crystal	space group	case	method	bulk elastic modulus [GPa]	measured
SnInCo	P4/mbm	superlattice period 1 + 1	r2SCAN	98	-
ordered Fe<sub>3</sub>Si<sub>0.5</sub>Ge<sub>0.5</sub>	Pm-3	superlattice period 1 + 1	PBEsol	182	-
ordered Mg<sub>0.5</sub>Zn<sub>0.5</sub>O	P3m1	superlattice period 1 + 1	optB86b-vdW	129	-
W<sub>3</sub>Mo<sub>3</sub>Nb<sub>2</sub>Ta<sub>4</sub>	R-3m	superlattice period 1 + 1	PET-OMAD-S (machine-learned potential)	224	-
Ge<sub>2</sub>HfZrO<sub>6</sub>	Pc	superlattice period 2 + 2	SevenNet-l3i5 (machine-learned potential)	103	-
Mg4Co2Zn3Cd3	R-3m	1 + 1 superlattice	MACE-MPA-0 (machine-learned potential)	71	-
Cu<sub>3</sub>NiPt<sub>4</sub>	P4/mmm	-	EAM (force field)	199	-
Sr<sub>2</sub>H<sub>2</sub>O<sub>2</sub>ClBr	P3m1	-	MACE-MPA-0 (machine-learned potential)	34	-
Ba<sub>2</sub>CPNIBr	Cm	superlattice period 1 + 1	PET-OMat-S (machine-learned potential)	18	-
Y10BC	P2/m	1 + 1 superlattice	MACE-MPA-0 (machine-learned potential)	45	-
NbHfSe<sub>2</sub>Te<sub>2</sub>	P3m1	-	rVV10	34	-
Pt<sub>2</sub>TiSc<sub>3</sub>	P4/mmm	-	MACE-MPA-0 (machine-learned potential)	108	-
Co<sub>4</sub>Mn<sub>2</sub>SiGe	P4/mmm	superlattice period 1 + 1	PBEsol	236	-
ordered Zn<sub>0.5</sub>Cd<sub>0.5</sub>Se	R3m	superlattice period 1 + 1	Stillinger-Weber (force field)	60	-
IrNiTa<sub>2</sub>P<sub>2</sub>	Pmn2<sub>1</sub>	superlattice period 2 + 2	MACE-MPA-0 (machine-learned potential)	266	-
CuCNSe	R3m	-	PET-OMAD-S (machine-learned potential)	46	-
W	-	-	LDA	337	bulk modulus 311 GPa (bcc)
Ti2ZnO	Cmcm	-	SevenNet-0 (machine-learned potential)	121	-
ScYC<sub>3</sub>N<sub>6</sub>	Cm	superlattice period 1 + 1	PET-OMAD-S (machine-learned potential)	110	-
Cu<sub>2</sub>NiCoNbTi	P3m1	superlattice period 1 + 1	MACE-MPA-0 (machine-learned potential)	163	-
Ta<sub>2</sub>YLaO<sub>8</sub>	P2	superlattice period 1 + 1	SevenNet-0 (machine-learned potential)	120	-
GaAlCu<sub>2</sub>Te<sub>4</sub>	Pc	superlattice period 2 + 2	PET-MAD-S 1.6 (machine-learned potential)	52	-
ZnAuPt<sub>2</sub>Sr<sub>2</sub>Ba<sub>2</sub>	P-6m2	superlattice period 2 + 2	PET-OMat-S (machine-learned potential)	31	-
HfMn2Co2Zn	P-4m2	2 + 2 superlattice	PBEsol	190	-